Simulation summary

## Y3Pd2Cd (space group No. 123)
r²SCAN+rVV10 results
remark: doubtful: it includes the strain energy of another functional's geometry
formation energy: -0.74 eV/atom

## Sr2CoPd3Ga4 (space group No. 115)
mBEEF results
remark: doubtful: it includes the strain energy of another functional's geometry
formation energy: -0.70 eV/atom

## In5AlAs3Sb3 (space group No. 38)
GGA-PBEsol results
formation energy: 0.00 eV/atom

## Ga2Al3AsSb4 (space group Cm)
rSCAN results
remark: doubtful: it includes the strain energy of another functional's geometry
formation energy: -0.30 eV/atom

## CrFe2Rh (space group No. 139)
RPA@PBEsol results
remark: doubtful: it includes the strain energy of another functional's geometry
formation energy: 0.00 eV/atom

## Nb4Ta3Mo2 (space group P-3m1)
r²SCAN+SOC results
formation energy: -0.05 eV/atom

## YLuTa2O8 (space group No. 82)
MACE-MPA-0 (machine-learned potential) results
formation energy: -3.43 eV/atom

## LiPt4PdSb (space group No. 123)
GGA-PBEsol results
formation energy: -0.30 eV/atom

## Mg2HgSSe2 (space group No. 36)
GGA-PBEsol results
formation energy: -0.90 eV/atom

## WInOBr4 (space group C2/m)
rev-vdW-DF2 results
formation energy: -1.12 eV/atom

## CuBiO2 (space group P21/m)
DFT-LDA results
remark: doubtful: it includes the strain energy of another functional's geometry
formation energy: -1.08 eV/atom

## MnRh5Au2 (space group I4/mmm)
MACE-MPA-0 (machine-learned potential) results
remark: not the ground state
formation energy: 0.02 eV/atom

## V2Re7 (space group No. 164)
HSE results
remark: doubtful: it includes the strain energy of another functional's geometry
formation energy: -0.14 eV/atom

## Sr2PdCd (space group No. 123)
RPA@r²SCAN results
formation energy: -0.40 eV/atom

## Li3NbO4 (space group I-42m)
MACE-MPA-0+D3(BJ) (machine-learned potential) results
formation energy: -2.53 eV/atom

## CaCuFeGe2 (space group No. 119)
GGA-PBEsol results
remark: not the ground state
formation energy: -0.35 eV/atom

## Mo4GaTe4Se4 (space group No. 216)
r²SCAN results
remark: doubtful: it includes the strain energy of another functional's geometry
formation energy: -0.55 eV/atom

## Ge3Te4 (space group No. 166)
rSCAN results
remark: doubtful: it includes the strain energy of another functional's geometry
formation energy: -0.01 eV/atom

## ordered Ba0.8Ca0.2O (space group No. 87)
BLYP results
remark: doubtful: it includes the strain energy of another functional's geometry
formation energy: -2.73 eV/atom

## GeBi2Sb2S7 (space group No. 164)
rVV10 results
formation energy: -0.42 eV/atom

## Cs2SnCl2At2 (space group No. 139)
WC results
remark: doubtful: it includes the strain energy of another functional's geometry
formation energy: -1.39 eV/atom

## TaCu4Al5 (space group No. 123)
PET-OMat-S (machine-learned potential) results
remark: doubtful: it relaxed to a cell whose proportions differ from the given one's by over 8%
formation energy: -0.18 eV/atom

## CuAgBiO3 (space group Pc)
GGA-PBEsol results
formation energy: -0.65 eV/atom

## ordered Zn0.5Hg0.5S0.5Se0.5 (space group No. 10)
GGA-PBEsol results
formation energy: -0.21 eV/atom

## LaNi4Ge (space group No. 65)
SOGGA results
remark: doubtful: it includes the strain energy of another functional's geometry
formation energy: -0.49 eV/atom

## EuPd (space group Cmcm)
GGA-PBEsol results
formation energy: -0.70 eV/atom

## Zr2CoPtCu2In2 (space group P-4m2)
GGA-PBEsol results
formation energy: -0.42 eV/atom

## TiCo2B4 (space group No. 71)
r²SCAN results
formation energy: -0.59 eV/atom

## InB2NAsP (space group No. 6)
r²SCAN results
formation energy: -0.24 eV/atom

## Y3RuGa3Ge2 (space group No. 189)
optB86b-vdW results
remark: doubtful: it includes the strain energy of another functional's geometry
formation energy: -0.78 eV/atom

## CuHg2GaS4 (space group No. 39)
GGA-PBEsol results
formation energy: -0.38 eV/atom

## Cr2Ir3Zn (space group No. 123)
vdW-DF-cx results
remark: doubtful: it includes the strain energy of another functional's geometry
formation energy: -0.24 eV/atom